r2SCAN+rVV10 run on α-cristobalite SiO2(101) with 4.9 single silanols per nm², band of the bend of OH bonded to Si (mixed with the symmetric Si-O stretch of OH bonded to Si; the 6th highest in wavenumber of 6 such; one mode per cell) at the reacting site before the step Si-O-H* + HfCl4 → Si-O-HfCl3* + HCl (earlier: SiCl4 binds at O-H and loses Cl as HCl, then H2O replaces the grafted group's Cl with OH, releasing HCl (three times)), 1.6 nm² cell (remark: such values missed their lab check in r2SCAN+rVV10) finished: band position (harmonic approximation) = 805 cm^-1
GGA-PBEsol run on hydroxyl-covered monoclinic HfO2(001) with 7.6 bridged OH groups per nm², band of the antisymmetric Hf-O stretch of OH bonded to two Hf (4 modes per cell) at the reacting site after the step O-H* + MoO2Cl2 → O-MoO2Cl* + HCl, cell area 1.1 nm² (remark: such values missed their lab check in r2SCAN+rVV10; the product may have lower forms; less sure, as it couples to atoms that were held) finished: intensity-weighted mean harmonic frequency = 508 cm^-1
GGA-PBEsol run on Ru(0001) surface with a (2×2) overlayer of O in hcp hollows at 0.25 ML coverage, band of the rock of CH2 bonded to C and Zn (mixed with the rock of CH3 bonded to C; one mode per cell) at the reacting site after the step ZnEt2 → ZnEt* + Et*, cell area 1.0 nm² (remark: such values missed their lab check in r2SCAN+rVV10; the product may have lower forms) finished: band position (harmonic approximation) = 592 cm^-1
GGA-PBEsol run on bare α-Al2O3(0001), band of the rock of CH3 bonded to N (the 4th highest in wavenumber of 4 such; 5 modes per cell) at the reacting site after the step SiMe2(NMe2)2 → SiMe2(NMe2)* + NMe2*, 1.4 nm² cell (remark: such values missed their lab check in r2SCAN+rVV10; other bonds also changed, which the equation doesn't show; the product may have lower forms) finished: intensity-weighted mean harmonic frequency = 1087 cm^-1